r²SCAN run on orthorhombic Co₂Pt₃PdNi₂ (space group Pmm2) finished: calculated band gap = 0.00 eV
DFT-LDA run on monoclinic InGa₃As₂P₂ (space group Pm), m/n superlattice, m = 2, n = 2 finished: calculated band gap = 0.54 eV
HSE03 run on CuI, sheet, two layers, turned 180°, I over a hollow finished: calculated band gap = 2.89 eV
DFT-LDA run on gallium selenide, isolated sheet finished: calculated band gap = 1.89 eV
PBE+D3(BJ) run on titanium ditelluride, isolated sheet finished: calculated band gap = 0.00 eV
HSE06@PBE run on InGaTe₂, isolated sheet, bilayer, one layer rotated by 180°, Te directly above Ga finished: calculated band gap = 1.28 eV
HSE06@PBE run on tetragonal Al₂SbAs (space group P4̄m2), m/n superlattice, m = 3, n = 3 finished: calculated band gap = 1.51 eV
GGA-PBE run on tetragonal Sr₂Pd₄As₂SbP (space group P4mm), m/n superlattice, m = 2, n = 2 finished: calculated band gap = 0.00 eV